First-principles data

Within rVV10, C₈H₂₆Al₂N₄ in P1̄, no. 2 is found to have a calculated band gap of 3.5 eV.
SiH₂F₂ in C2/c, no. 15 was studied in HSE06+D3(BJ), where its calculated band gap equals 8.0 eV.
Within AM05, neptunium diboride in P6/mmm, no. 191 is found to have a calculated band gap of 0.0 eV.
Within M05-2X, SrCrF₄ (strontium chromium fluoride) in I4/mcm, no. 140 (magnetic moments reversed on every other (101) plane) is found to have a calculated band gap of 8.2 eV.
Within r²SCAN, RuCo₃Ge₃Si in R3, no. 146 is found to have a calculated band gap of 0.0 eV.
Within PBEsol, Ag₉Li intermetallic in P4/m, no. 83 is found to have a calculated band gap of 0.0 eV.
Ba2Cu6In in P-3m1 was studied in r2SCAN+D4+SOC, where its calculated band gap equals 0.0 eV.
Within r²SCAN, Hf₂TaB₆ (hafnium tantalum boride) in P6/mmm, no. 191 is found to have a calculated band gap of 0.0 eV.